DFT results

L10 TiAl(101) / 7.2 F atoms per nm² / L10 TiAl(101) junction, sequence from the lowest layer up, close-packed rows parallel, top and bottom leads aligned
functional: LDA + Landauer transport
remark: the same calculation in r2SCAN missed its lab check on sharp joins of pure metals; an idealized interface; its magnetic state is unsure
specific resistance: 2.49 fΩ m²
mean electron reflection probability: 68.5 %
Landauer conductance per area: 0.2748 ×10¹⁵ S/m²